DFT (PBEsol) predicts that Mg3Al2SiO8 (space group Cm) has an electron effective mass m* of 0.35 mₑ.
BLYP predicts that ZrSnSiGeO8 (space group No. 119) has an electron effective mass m* of 0.38 mₑ.
DFT (PBEsol) predicts that Na2BeGeSe4 (space group No. 82) (remark: doubtful) has an electron effective mass m* of 1.68 mₑ.
HSE06+D3 predicts that a freestanding sheet of ordered GaTe0.5S0.5 (space group No. 12) (2 monolayers) (remark: doubtful: the result may have an error that comes from the set-up or the analysis) has an electron effective mass m* of 0.21 mₑ.